Computed values

Task: estimate the transition-state theory on rev-vdW-DF2//r2SCAN+rVV10 result for the reaction Ru(tmm)(CO)3 → Ru(tmm)(CO)2* + CO (Ru(tmm)(CO)3 = tricarbonyl(trimethylenemethane)ruthenium) at a full inhibitor layer of 1,3-dimethylimidazol-2-ylidene (bound by IMe + H* → C5H9N2*; 0.7 per nm²) on methylated amorphous SiO2 (a model of SiOCH), with 2.8 Si-CH3 and 1.4 OH per nm² (1.45 nm² cell, gas at 10 Pa) (remark: not checked against measurements; an unconfirmed saddle; one patch of a glass that a learned potential made; the slab may have a lower form; with estimated vibrations).
Answer: Arrhenius activation energy of the reaction from the adsorbed state (250 °C) 1.62 eV, log10 of the rate constant of the reaction from the adsorbed state in s⁻¹ (250 °C) -2.5, log10 of the reverse rate constant in s⁻¹ (250 °C) 9.5 and log10 of the reaction probability per collision (250 °C) -16.6